belovite-type FGdNaO12P3Sr3; DFT (r2SCAN) (remark: without LO-TO splitting); highest zone-center phonon: 1131 cm⁻¹
AgCuSb2Se4 (space group C2, no. 5); r²SCAN+rVV10; mean phonon frequency (Ag): 73 cm-1; mean phonon frequency (Cu): 110 cm-1; mean phonon frequency (Sb): 99 cm-1; mean phonon frequency (Se): 128 cm-1
Cr4CuSe8Zn (space group F-43m, no. 216); DFT (r2SCAN); highest phonon frequency: 285 cm-1; mean phonon frequency: 172 cm-1; Debye temperature of the mean phonon frequency: 330 K; widest phonon gap: 0 cm-1; zero point energy: 32.0 meV/atom; isochoric specific heat at 298 K: 0.338 J/(g K)
MgNi2O4 (space group I4_1/amd, no. 141), at a temperature of 600 K; r²SCAN+U; frequency below which heat is carried in 100 nm grains (50%): 114 cm-1; frequency below which heat is carried in 100 nm grains (90%): 355 cm-1
AgP3S6 (space group P2/c, no. 13); r²SCAN+SOC; undoped conductivity over relaxation time (900 K): 8.2e-05 ×10¹⁸ per Ω m s
Gd2OS2 (space group P2_1/c, no. 14), at a temperature of 600 K; DFT (r2SCAN); lattice thermal conductivity: 1.9 W/(m K); isotopically pure lattice thermal conductivity: 1.9 W/(m K); lattice thermal conductivity in 100 nm grains: 1.5 W/(m K); lattice thermal diffusivity: 0.92 mm²/s; isochoric heat capacity: 2.01 MJ/(m³ K); heat capacity weighted anharmonic linewidth percent of frequency: 3.6
HfV2O6 (space group C2/m), at 600 K; r²SCAN+U; lattice thermal conductivity (a): 2.8 W/(m K); lattice thermal conductivity (b): 4.5 W/(m K); lattice thermal conductivity (c): 3.8 W/(m K)
Bi2O5S (space group P1, no. 1); DFT (r2SCAN); highest polar longitudinal frequency: 1063 cm-1